Simulation summary

| Crystal | Symmetry | System | Functional | Remark | Result |
|---|---|---|---|---|---|
| Sc2AgGa | Fm-3m, No. 225 | neutral Ga(Ag) center, 32-atom simulation cell | r²SCAN+rVV10 | - | density of states within about 0.4 eV of the Fermi level 0.689 states/eV per atom |
| Cs2SnHgBr6 | R-3, No. 148 | neutral Hg(Cs) center, 30 atoms per supercell, pure elements as reference | WC | doubtful: it includes the strain energy of another functional's geometry | formation energy 5.1 eV |
| BaCaAl4O8 | Pm | - | PBEsol | - | hole mass (harmonic mean over directions) 2.486 m_e; median energy of the optical transitions 11.04 eV; energy of mixing from CaAl2O4 and BaAl2O4 in the P21/m structure 34.08 meV/atom |
| TaVSi | P4/nmm | (100) surface, 12.3 Å film | PBEsol | - | calculated band gap 0.0 eV |
| Cd6S2Se3Te | P31m, No. 157 | - | MACE-MPA-0 (machine-learned potential) | - | volume 30 Å³ per atom |
| ordered Sn0.0625Ge0.125Si0.8125 | Cm, No. 8 | neutral Va(Si) center (site 3 of 9), 32-atom simulation cell | HSE06 | - | calculated gap between filled and empty levels 0.000 eV |
| Zr3TiMoC5 | Cm | neutral C vacancy (site 2 of 5), 30-atom cell | r²SCAN+D3(BJ)-ATM | - | density of states within about 0.4 eV of the Fermi level 0.309 states/eV per atom |
| ordered CsBr0.6I0.4 | C2/m, No. 12 | Se(I) center, site fraction 1/6 | HSE06 | doubtful | largest spin moment on one atom 0.898 μB |
| CrPdAs(010) surface | Pnma, No. 62 | 5.7 Å thick film | r2SCAN | - | work function 4.6 eV |
| ScHfRuCo(110) surface | F-43m, No. 216 | 8.9 Å thick film | HISS+SOC | - | calculated band gap 0.0 eV |
| BaAs3(010) surface | P21/c, No. 14 | 15.7 Å thick film | PBEsol+D3(BJ) | - | work function 3.9 eV |
| Ti7Co6 | R-3m | (10-11) surface, 4.2 Å film | vdW-DF-C09 | - | magnetic moment 0.2 μB per atom |
| distorted 1T-niobium ditelluride | - | - | HSE06 | - | density of states within about 0.4 eV of the Fermi level 0.321 states/eV per atom |
| Ti3Au5 | P4/mmm, No. 123 | - | optPBE-vdW | - | density of states within about 0.4 eV of the Fermi level 0.923 states/eV per atom; spin polarisation near the Fermi level 15.36 %; largest spin moment on one atom 0.384 μB |
| Ti5Sb | Cmmm | (010) surface, 13.0 Å film | HSE06 | - | work function 4.2 eV |
| SrMoF6 | P312, No. 149 | neutral Li(i) center, 24-atom simulation cell | PBE0 | - | calculated widest gap near the Fermi level 3.963 eV; calculated gap between filled and empty levels 0.167 eV; net spin moment of the cell 7 μB; largest spin moment on one atom 1.513 μB |
| 1T-TaS2 | P-3m1 | - | HSEsol+SOC | - | density of states within about 0.4 eV of the Fermi level 0.399 states/eV per atom |
| VCoSi | R-3m, No. 166 | - | r2SCAN | - | calculated band gap 0.2 eV |
| Au3Sn2Sb2 | C2/m, No. 12 | Li(Au) center (7-fold site), site fraction 1/12 | PET-OMAD-S (machine-learned potential) | - | substitution energy -0.3 eV |
| Pt5In | C2/m | - | SOGGA | - | density of states within about 0.4 eV of the Fermi level 0.918 states/eV per atom |
| Li2PbMnCl6 | R-3, No. 148 | - | r2SCAN | - | elastic constant C33 50.46 GPa; elastic constant C44 13.23 GPa; largest spin moment on one atom 4.559 μB; Poisson's ratio (Hill average) 0.309; longitudinal speed of sound in a polycrystal 3.730 km/s; transverse speed of sound in a polycrystal 1.963 km/s |
| pilsenite (Bi4Te3) | R-3m, No. 166 | (11-20) surface, 6.7 Å thick film | LDA | doubtful: it includes the strain energy of another functional's geometry | surface energy 0.5 J/m² |
| Pd4Ge(100) surface | Cmmm, No. 65 | 8.0 Å thick film | r2SCAN | - | mean distance to the nearest neighbour 2.458 Å; distance between the film's outermost nuclei 6.020 Å; shortest distance between two atoms 2.428 Å |
| HfRh4Zn2Al | P4/mmm, No. 123 | Ge(Al) center, site fraction 1/4 | r²SCAN+D3(BJ) | - | density of states within about 0.4 eV of the Fermi level 0.200 states/eV per atom |